Q: What does r2SCAN give for AgB [P63/mmc]?
A: The formation energy from the elements is 0.45 eV per atom.